Computed values

[DFT (r2SCAN)] Ge2KLiNa2Si2 (Pnma, No. 62): net magnetic moment = 0.0 μB/atom
[r2SCAN+rVV10] lithium zinc aluminum selenide LiZn4AlSe6 (P3, No. 143): net magnetic moment = 0.0 μB/atom
[DFT (r2SCAN)] SrV2O4Se2 (P-1) (remark: the magnetic order is undecided): net magnetic moment = 0.2 μB/atom
[r2SCAN+U] copper aluminum oxide CuAlO3 (Fddd, No. 70): net magnetic moment = 0.0 μB/atom